Computed values

Crystal; Functional; dTS(Rh-C), breaking bond [Å]; Rigid-slab imaginary frequency at the first-order saddle point, given as a positive number [cm-1]; Bader charge on the adsorbate in the transition state (net) [e]; Zero-point energy contribution to the forward activation barrier [eV]
Rh(CH₂CHCH₂)(CH₂CHCH)* dissociation into Rh(CH₂CHCH₂)* and CH₂CHCH* on Rh(100); rev-vdW-DF2; 2.51; 128; -0.33; 0.03